Computed values

Crystal & Space group & Method & Result \\
\hline
Cu2Cd3Cl8 & C2/m & r²SCAN+rVV10 & valence band DOS mass 7.6 m0; N$_V$ (300 K) 5.2e+20 cm^-3; energy separation between the two highest valence bands 0.01 eV \\
CrOF & Pmmn & r²SCAN+U+rVV10 & valence band DOS mass 3.0 m0; N$_V$ (300 K) 1.3e+20 cm^-3; energy separation to the next valence band of the same spin 0.64 eV \\
KNb$_2$Cl$_{11}$ & P$\bar{1}$ & r²SCAN+rVV10 & valence band DOS mass 4.2 m0; N$_V$ (300 K) 2.2e+20 cm^-3; energy separation between the two highest valence bands 0.03 eV \\
BiCl$_2$F & Immm & r²SCAN+rVV10 & valence band DOS mass 3.5 m0; N$_V$ (300 K) 1.6e+20 cm^-3; energy separation between the two highest valence bands 1.05 eV \\
AgClO4·H2O & Pbca & r²SCAN+rVV10 & valence band DOS mass 8.3 m0; N$_V$ (300 K) 6e+20 cm^-3; energy separation between the two highest valence bands 0.00 eV \\
AgPuBr6 & C2/m & r²SCAN+rVV10 & valence band DOS mass 3.7 m0; N$_V$ (300 K) 1.8e+20 cm^-3; energy separation to the next valence band of the same spin 0.00 eV \\
ordered ZnBr$_{1.5}$Cl$_{0.5}$ & Pmm2 & r²SCAN+rVV10 & valence band DOS mass 5.3 m0; N$_V$ (300 K) 3e+20 cm^-3; energy separation between the two highest valence bands 0.03 eV \\
koettigite (Zn$_3$(AsO$_4$)$_2$·8H$_2$O) & - & r²SCAN+rVV10 & valence band DOS mass 8.1 m0; N$_V$ (300 K) 5.8e+20 cm^-3; energy separation between the two highest valence bands 0.08 eV \\
NiTeO$_4$ & P2/m & r²SCAN+U+rVV10 & valence band DOS mass 8.1 m0; N$_V$ (300 K) 5.8e+20 cm^-3; energy separation to the next valence band of the same spin 0.38 eV \\
MnSbS$_2$Br & C2/m & r²SCAN+rVV10 & valence band DOS mass 2.0 m0; N$_V$ (300 K) 6.8e+19 cm^-3; energy separation to the next valence band of the same spin 0.15 eV \\
MnNb$_2$S$_6$ & C2/m & r²SCAN+rVV10 & valence band DOS mass 6.4 m0; N$_V$ (300 K) 4.1e+20 cm^-3; energy separation to the next valence band of the same spin 0.01 eV \\
RbGe$_2$Cl$_5$ & Cmcm & r²SCAN+rVV10 & valence band DOS mass 3.2 m0; N$_V$ (300 K) 1.4e+20 cm^-3; energy separation between the two highest valence bands 0.00 eV \\
VOF$_3$ (vanadium oxytrifluoride) & P2$_1$/c & r²SCAN+rVV10 & valence band DOS mass 10 m0; N$_V$ (300 K) 8.3e+20 cm^-3; energy separation between the two highest valence bands 0.00 eV \\
Ge3As2P & C2/m & r²SCAN+rVV10 & valence band DOS mass 0.86 m0; N$_V$ (300 K) 2e+19 cm^-3; energy separation between the two highest valence bands 0.48 eV \\
ordered Zr$_{0.5}$Ti$_{0.5}$S$_3$ & Pm & r²SCAN+rVV10 & valence band DOS mass 1.7 m0; N$_V$ (300 K) 5.7e+19 cm^-3; energy separation between the two highest valence bands 0.05 eV \\
Bi(HSeO$_3$)(SeO$_3$) & Cc & r²SCAN+rVV10 & valence band DOS mass 7.6 m0; N$_V$ (300 K) 5.3e+20 cm^-3; energy separation between the two highest valence bands 0.21 eV \\